First-principles data

interstitial fluorine in amorphous gallium zinc oxide (Ga:Zn = 1:2), site-averaged value / DFT (r2SCAN) (remark: a learned potential made the glass; not checked against measurements; a lower hop is often missed; one hop doesn't show how mobile it is) / smallest single-hop migration energy barrier for F at charge -1 0.86 eV
H in an interstitial position in amorphous In-Ga-Sn-Zn oxide (In:Ga:Sn:Zn = 2:1:1:2), arithmetic mean of 3 sites, each with 2 In and 1 Zn adjacent to the hydroxyl group's O atom / hybrid DFT (HSE06) (remark: a learned potential made the glass; not checked against measurements) / lowest single-hop barrier for proton transfer to another O, charge +1 0.68 eV